Simulation summary

We ran r²SCAN+rVV10 on the reaction Ti-O + HCl → Ti-Cl + H-O of one molecule with one Ti-O bond in amorphous TiO2 (at one 1.92 Å bond picked for a low transition state, with the attacked Ti bonded to 5 O, and the leaving O to 3 Ti at angles of 101° and 131° to the bond, at the transition state) (remark: a learned potential made the glass; the attacked bond doesn't fully break) and found that its imaginary wavenumber with the rest of the glass held still is 177 cm-1, its distance from the attacked Ti to the leaving O is 2.01 Å, its distance from the attacked Ti to the molecule's Cl is 3.13 Å, its distance from the molecule's Cl to the transferred H is 1.43 Å and its distance from the leaving O to the transferred H is 1.40 Å.
When an O vacancy near the interface of SiO2 on the polar faces of GaN (5.5 Å into the amorphous SiO2 from interface 2, the N face, (000-1), of GaN against SiO2, total charge 0, reaction: Si-Si + H2 → Si-H + H-Si) is calculated with r2SCAN (remark: one path at one site in one model; may include a change elsewhere in the stack; not checked against measurements), the forward barrier is 1.87 eV, the reverse barrier is 3.23 eV and the reaction energy (final less initial state) is -1.35 eV.
When Si2H6* + Cl* → SiH3SiH2* + HCl* over the Ni/Si-terminated (111) face of NiSi at an initial Cl coverage of 6.9 nm⁻² (periodic surface cell of 1.16 square nanometres) is calculated with r²SCAN+rVV10//rev-vdW-DF2 (remark: not checked against measurements; the layer rearranges into a higher form than its reference, and a lower one may exist), the reaction energy (each species adsorbed separately) is 0.18 eV.
We ran HSE06 ΔSCF on r²SCAN geometries on an O atom (of a hydroxyl; neighbours In at 2.26 Å (which has 5 O), In at 2.27 Å (6 O), In at 2.37 Å (6 O); H at 0.978 Å; 0.98 Å from the defect) at interstitial H (charge +1; as a hydroxyl; nearest metals In at 2.6 Å, In at 2.7 Å, In at 2.7 Å, In at 2.8 Å and In at 2.9 Å) in a-In-Zn-O (cation ratio In:Zn = 1:1) (remark: a learned potential made the glass; without the cell's charged background, about 0.2 eV higher per unit of positive charge) and found that its core-level O 1s binding-energy shift (relative to its element's mean in the defect-free film) is 2.01 eV.
We ran r2SCAN on an O atom (bonded to 4 In; 3.10 Å from the defect) at an O vacancy holding one H (charge +1; as H on metal; the missing O was bonded to 4 In; nearest metals In at 2.0 Å, In at 2.2 Å, In at 2.3 Å, In at 2.6 Å and In at 3.6 Å) in a-In-Ga-O (cation ratio In:Ga = 2:1) (remark: not checked against measurements; a learned potential made the glass; without the cell's charged background, about 0.2 eV higher per unit of positive charge; with the core hole its sign may differ) and found that its initial-state O 1s binding-energy shift (relative to its element's mean in the defect-free film) is 0.59 eV and its initial-state O 1s binding-energy shift (relative to the same atom without the defect) is 0.09 eV.
We ran ωB97M-V/SMD//B3LYP-D4 on the aqueous cleavage of the Al-O bond of [AlF2(H2O)3-OH2]⁺ by water (water ligand exchange in neat water with 3 additional explicit waters) (remark: this method missed its lab check; ωB97M-V's barriers on metals are below measured ones) and found that its gas-phase electronic part of the Gibbs energy barrier at 25 °C is 98.0 kJ/mol, its continuum solvation part of the Gibbs energy barrier at 25 °C is -56.3 kJ/mol, its zero-point part of the Gibbs energy barrier at 25 °C is -2.5 kJ/mol, its thermal enthalpy part of the Gibbs energy barrier at 25 °C is -0.2 kJ/mol and its entropic (-TΔS) part of the Gibbs energy barrier at 25 °C is -0.9 kJ/mol.
We ran DD-r²SCAN on the complex formed by a lanthanum substitutional on aluminum and a lanthanum substitutional on aluminum in alpha-Al2O3 (most favourable atomic arrangement for each defect charge) (remark: the supercell may bias an open shell's anisotropy; not checked against measurements) and found that its slope of the formation energy with tensile biaxial strain in the (001) plane (charge -1, Fermi level at the valence band top) is -1400 meV/%, its slope of the formation energy with tensile strain under uniaxial stress along [100] (charge -1, Fermi level at the valence band top, minimum over orientations) is -550 meV/% and its slope of the formation energy with tensile strain under uniaxial stress along [100] (charge -1, Fermi level at the valence band top, maximum over orientations) is -451 meV/%.
When the splitting of surface-bound SiH4 into adsorbed SiH3 and one hydrogen adatom on the silicon-terminated (10-12) face of NbSi2 precovered with 16.9 niobium atoms per square nanometer (periodic surface cell of 1.53 square nanometres) is calculated with r²SCAN+rVV10//rev-vdW-DF2 (remark: the same calculation in rev-vdW-DF2 missed its lab check on clean surfaces' barriers; the surface itself rearranges; the layer rearranges into a lower form than its reference; an adsorbed state may be short-lived; it may split as it lands; counts from the reactant's rearranged layer; the layer is metastable), the activation barrier from the adsorbed reactant is 0.02 eV.
When the complex formed by a fluorine substitutional on nitrogen and a scandium substitutional on gallium in GaN (Cs geometry, charge q = +2) is calculated with HSE06 at r²SCAN's lattice, the bond length F-Sc (at the defect) is 2.080 Å.
When the dissociation of adsorbed (CH3)2NNH2 into adsorbed CH3N(CH2)NH2 and H on Rh(111) with 1.9 preadsorbed Cp ligands per nm² (periodic surface cell of 1.57 square nanometres) is calculated with RPBE//rev-vdW-DF2 (remark: the clean surface's cell may differ in width), the energy of the transition state less that on the clean surface, both relative to the gas is 0.58 eV.
When extra O atom at an interstitial site near the amorphous Hf0.5Zr0.5O2/amorphous SiO2 interface (depth of 5.8 Å in amorphous Hf0.5Zr0.5O2 from interface 2, 2 O neighbor(s) in charge state +2, 1 Hf and 2 Zr neighbor(s) in charge state -2) is calculated with HSE06 (remark: one site in one model; the defect moves or rebonds away from this site; not converged with the cell's size; its depth differs with its charge; this method missed its lab check; includes rebonding), the mass-weighted displacement ΔQ between the charge states (0/-2) is 22.0 amu^½ Å.
When an N atom (in C11H24HfN3; bonded to 2 C and Hf; N-C 1.45 Å, N-Hf 2.12 Å) of reacted HfCp(NMe2)3 (turned into C11H24HfN3 (with H from the slab, on O)) on β-Si3N4(0001) surface with 6.0 OH and 6.0 NH groups per nm² (areal coverage of 0.67 per square nanometer) is calculated with r²SCAN ΔSCF on r²SCAN+rVV10 geometries (remark: not checked against measurements; the surface is metastable, as it has a lower form; other products may be lower), the core-level N 1s binding-energy shift (relative to N bonded to 2 C and Hf in gaseous HfCp(NMe2)3, a mean over 3 such atoms) is -0.38 eV, the initial-state part of the N 1s shift (relative to N bonded to 2 C and Hf in gaseous HfCp(NMe2)3, a mean over 3 such atoms) is 0.36 eV and the final-state (screening) part of the N 1s shift (relative to N bonded to 2 C and Hf in gaseous HfCp(NMe2)3, a mean over 3 such atoms) is -0.74 eV.
When diffusion of interstitial chlorine in TiC (Fm-3m, No. 225) (at the rate-limiting saddle point for three-dimensional migration, Cl adjacent to 4 Ti and 2 C, host C shifted off the lattice sites, while at equilibrium Cl replaces one C and pushes it out) is calculated with r2SCAN, the vibrational energy ħω of Cl in the fixed host (lower of two modes across the path) is 26 meV and the vibrational energy ħω of Cl in the fixed host (higher of two modes across the path) is 78 meV.
We ran one-shot HSE06 on r²SCAN+rVV10 orbitals and geometries on an isolated (01-11)-oriented La2O3 film with 6 cation layers, taken from the hexagonal P-3m1 structure (1 units of 2 N in place of 3 O on every face per 55 Å² cell, 2×1, Miller indices referred to a 3.9 × 3.9 × 6.1 Å cell) (remark: not checked against measurements; the k-mesh can miss a band edge) and found that its electron affinity (from the bulk band edge, mean of both faces) is -0.31 eV.
When the complex formed by a beryllium substitutional on indium and a phosphorus-on-indium antisite defect in InP (charge -1, Cs symmetry, local vibrational mode: the 12th highest of 13 found about its light atoms, in a phonon gap) is calculated with r2SCAN (remark: further local modes may be missing; the cell may be too small), the share of the mode's kinetic energy (on a P 2.32 Å from the defect's P, the lower in share of 2 such) is 0.07 and the share of the mode's kinetic energy (on a P 2.24 Å from the defect's Be) is 0.04.
When an O atom (bonded to 1 In and 3 Zn; 3.44 Å from the defect) at interstitial H (charge -1; as H on metal; nearest metals Zn at 1.9 Å, In at 2.0 Å, Zn at 2.1 Å, Zn at 2.8 Å and In at 3.3 Å) in a-In-Zn-O (cation ratio In:Zn = 2:1) is calculated with r2SCAN (remark: such values missed their lab check; a learned potential made the glass; usually not the lowest form at this charge), the quadrupole coupling C_Q of ¹⁷O is 2.55 MHz and the field-gradient asymmetry η is 0.33.
We ran r2SCAN on a freestanding (110) thin film (t = 0.47 nm) of TaN (Fm-3m, No. 225) (3-monolayer film, J ∥ [001], 300 K) (remark: not checked against measurements; magnetic here, unlike the bulk, perhaps spuriously; functionals differ widely on its moments; another spin state competes) and found that its ballistic conductance per width is 5.63 G₀/nm, its ballistic conductance per cross-sectional area is 0.935 ×10¹⁵ S/m², its ratio to the bulk's ballistic conductance per area is 0.629, its ratio to the bulk's conductivity (at the same constant relaxation time) is 0.439 and its share of the ballistic conductance in the majority spin channel is 50 %.
When an In atom (bonded to 5 O and 1 H; to 6 O without the defect; 1.95 Å from the defect) at an O vacancy holding two H (charge 0; as two H on metals; the missing O was bonded to 3 In and 1 Ga; nearest metals Ga at 2.1 Å, In at 2.2 Å, In at 2.2 Å, In at 2.3 Å and In at 3.6 Å) in a-In-Ga-O (cation ratio In:Ga = 3:1) is calculated with r2SCAN (remark: such values missed their lab check, which had only other elements; a learned potential made the glass), the quadrupole coupling C_Q of ¹¹⁵In is 92 MHz and the field-gradient asymmetry η is 0.43.
When the complex formed by a zirconium substitutional on aluminum and a native nitrogen interstitial in AlN (most favourable atomic arrangement for each defect charge) is calculated with HSE06 (remark: not checked against measurements), the change in formation energy at a hydrostatic volume change of -1.5% (charge -2, Fermi level at the valence band top) is 353 meV, the change in formation energy at a hydrostatic volume change of +1.5% (charge -2, Fermi level at the valence band top) is -346 meV, the change in formation energy at -2% biaxial strain in the (001) plane (charge -2, Fermi level at the valence band top) is 1292 meV, the change in formation energy at +2% biaxial strain in the (001) plane (charge -2, Fermi level at the valence band top) is -1325 meV, the change in formation energy at -1% strain under uniaxial stress along [100] in the most favourable orientation (charge -2, Fermi level at the valence band top) is 188 meV and the change in formation energy at +1% strain under uniaxial stress along [100] in the most favourable orientation (charge -2, Fermi level at the valence band top) is -268 meV.
When the band of the Si-H stretch of SiH bonded to Ge and two Si (one mode per cell) at the reacting site after the step SiH3CH3(g) → SiH2CH3* + H* (at two bonded surface atoms (bare Ge and bare Ge)) on otherwise H-covered Si(110) (1.3 nm² cell) is calculated with rev-vdW-DF2 (remark: not checked against measurements; the product may have lower forms), the infrared intensity (per cell, field normal to the surface) is 7.7 km/mol.
When the gas-phase reaction CpRh(CO)2 + CH3CH2OH → Rh(CH3CH2O)(CO)2 + C5H6 is calculated with transition-state theory with Eckart tunneling on PBE0-D3(BJ)//ωB97X-D3(BJ) (remark: the same calculation in ωB97M-V missed its lab check on rates), the log10 of the rate constant in cm³ molecule⁻¹ s⁻¹ (100 °C, high-pressure limit) is -30.3, the log10 of the rate constant in cm³ molecule⁻¹ s⁻¹ (200 °C, high-pressure limit) is -26.2, the log10 of the rate constant in cm³ molecule⁻¹ s⁻¹ (300 °C, high-pressure limit) is -24.1 and the log10 of the rate constant in cm³ molecule⁻¹ s⁻¹ (400 °C, high-pressure limit) is -22.7.
We ran B3LYP-D4/C-PCM with no outer waters on aqueous [Co(C3H4N2)3(H2O)3]²⁺ (octahedral, quartet, ligand bound by 3 ring N, protonated at ring N ×3; ligand, in any protonation state: imidazole) and found that its shortest bond length from Co to the ligand's ring N is 2.087 Å, its longest bond length from Co to the ligand's ring N is 2.095 Å, its shortest bond length from Co to water is 2.219 Å and its longest bond length from Co to water is 2.228 Å.
When a single Co adatom on Cu(111) with Pb in a quarter of its top layer is calculated with r²SCAN+rVV10 (remark: this method missed its lab check on metal adatoms; the added element's arrangement is assumed), the adsorption energy from the free atom (negative if bound) is -3.293 eV.
When the complex formed by a native oxygen interstitial and a native oxygen interstitial in cubic Y2O3 (charge -1, spin 1/2, about C1 symmetry, nucleus: O with 1 O at 2.22 Å and 4 Y at 2.26 to 2.36 Å, 2.22 Å from the atom with the most spin) is calculated with HSE06 (remark: this charge is never the stable one), the isotropic ¹⁷O hyperfine coupling a is -71.2 MHz, the axial ¹⁷O hyperfine coupling b (A∥ = a + 2b) is -60.0 MHz, the quadrupole coupling eQVzz/h of ¹⁷O is -5.96 MHz, the field-gradient asymmetry η is 0.23, the net spin on the atom (in its Voronoi cell) is 0.372 electrons and the net s spin on the atom (in its PAW sphere) is 0.011 electrons.